First-principles data

## a C dangling bond (backed by three Si) near the interface of SiO2 on the polar faces of 4H-SiC (model 3), 0.9 Å into the 4H-SiC from interface 2, the C face, (000-1), of 4H-SiC against SiO2
hybrid DFT (HSE06) results
remark: one site in one model; one charge is only metastable; this method failed its lab check
position of the +1/0 charge transition level relative to the valence-band maximum of 4H-SiC: -0.14 eV